Calculated properties

1. GeSi2N4 (Imma), nitrogen-site carbon (next to 1 Ge and 3 Si), substituted fraction x = 1/16: DFT-PBEsol (remark: doubtful) total spin magnetic moment of the cell 0.457 Bohr magnetons, highest spin magnetic moment among all atomic sites 0.073 Bohr magnetons